Y8CoAg2 [C2/m] was studied in MACE-MPA-0 (machine-learned potential), where its softest optical mode frequency at q = 0 (negative if unstable) equals 21.26 cm-1.
Within DFT (PBEsol), Ti<sub>4</sub>CrMoFe<sub>2</sub> [P4/mmm] is found to have a softest optical mode frequency at q = 0 (negative if unstable) of 166.3 cm-1.